DFT results

Formula & Symmetry & Case & Theory & Result \\
\hline
AuPd$_2$Pt & #123 & +1% biaxial strain in the (001) plane & r2SCAN & lattice constant a 2.838 Å; cell parameter along the c axis 7.780 Å; density 16.03 g/cm3; mean NN distance 2.776 Å; minimum first-shell coordination distance d$_{min}$ of Pd 2.758 Å; maximum first-shell bond length around palladium 2.838 Å \\
OsCl2F6 & R-3 & - & rev-vdW-DF2 & spin polarization near E$_F$ 97.99 %; largest single-site spin moment (m$_{max}$) 1.582 μB \\